{"compound": "anatase (TiO2)", "system": "Al(Ti)-Y(Ti), charge -2, atom: Y with 6 O at 2.10 to 2.25 Å, part of the defect", "method": "PBEsol ΔSCF on r²SCAN geometries", "remark": "such values missed their lab check, which had only other elements", "ΔEB(Y 3d) relative to Y_Ti (q = -1) [eV]": -0.03}
{"compound": "α-SnO", "space_group": "P4/nmm", "system": "Y on Sn's site next to Y on Sn's site, charge +2, atom: Y with 5 O at 2.12 to 2.25 Å, part of the defect", "method": "PBEsol ΔSCF on r²SCAN geometries", "remark": "such values missed their lab check, which had only other elements; less sure, as charge may have moved towards the hole", "ΔEB(Y 3d) relative to Y_Sn (q = +1) [eV]": -0.48}